## yellow-phase RbSnI3 (Pnma)
r2SCAN+rVV10 results
G: 7 GPa
Young's modulus of elasticity: 19 GPa

## LuBiS3 (P213)
r2SCAN+rVV10 results
theoretical density: 6.25 g cm⁻³
energy relative to the most stable decomposition products: 70 meV per atom
cohesion energy: 4.57 eV per atom

## claudetite (As2O3), F incorporated on the O sublattice
derived from HSE06, and from the study of a defect (r2SCAN+rVV10, against HSE06's band edges) results
E_f(ionized donor, E_F = E_CBM): 3.74 eV

## BiBeB3O7 (Pc), (011)-oriented surface
r2SCAN results
γ_surf: 1.16 J/m^2

## Al3SbBr6 (P21)
r2SCAN+rVV10 results
net spin moment: 0.00 μ_B/atom

## MgCdSiS4 (I-4)
r2SCAN+rVV10 results
energy relative to the most stable decomposition products: 39 meV per atom

## MnP-type PdSi, (011)-oriented surface
r2SCAN results
γ_surf: 1.18 J/m^2

## ScNiAl (P-62m)
r2SCAN results
average energy of a set of vacancies: 1.55 eV